Computed values

Sc3ZrAl8 in R3m, (0001) surface, ending in Sc over Al, Sc, 3 Al and Zr
functional: r2SCAN
work function: 3.52 eV

Y4PtGa3(101) slab in Imm2, Y-terminated, with Ga, Y and Pt beneath
functional: r2SCAN
work function: 2.89 eV

Yb2Ge(210) slab in Pnma, Ge-terminated, with Yb beneath
functional: r2SCAN
work function: 3.39 eV

NaMo3Se3 in P63/m, (10-10) surface, ending in Se over Na
functional: r2SCAN
work function: 3.68 eV

YScAl4(110) slab in F-43m, terminated by half a layer of Al, with YScAl2 beneath
functional: r2SCAN
work function: 4.06 eV

SbTe2Se6 in C2/m, (10-1) surface, ending in Se over Se, Te, Se and Sb
functional: r2SCAN+rVV10
work function: 5.58 eV

UPS(001) slab in P4/nmm, S-terminated, with U beneath
functional: r2SCAN
work function: 4.42 eV

GdAu2Si2(001) slab in I4/mmm, terminated by half a layer of Gd, with Si beneath
functional: r2SCAN
work function: 3.21 eV

A15 Cr3Ge(110) slab, terminated by half a layer of Ge, with Cr beneath
functional: r2SCAN
work function: 4.59 eV

TiSi2-type RuAl2(001) slab, RuAl2-terminated, with RuAl2 beneath
functional: r2SCAN
work function: 4.56 eV

Tb2CoGa8(100) slab in P4/mmm, terminated by 5 Ga, with Tb2CoGa3 beneath
functional: r2SCAN
work function: 4.56 eV

LaPtIn(11-21) slab in P-62m, terminated by 2 Pt, with 2 La beneath
functional: r2SCAN
work function: 3.27 eV

LuCu2O4(211) slab in I41/a, O-terminated, with Cu beneath
functional: r2SCAN
work function: 5.39 eV

TaSiAs in P4/nmm, (100) surface, ending in TaSiAs over TaSiAs
functional: r2SCAN
work function: 4.52 eV

Mg3V2Al18 in Fd-3m, (100) surface, ending in 2 Al over MgAl4
functional: r2SCAN
work function: 4.44 eV

Fe2Pd3Au in P4/mmm, (001) surface, ending in Pd over Fe
functional: r2SCAN
work function: 4.65 eV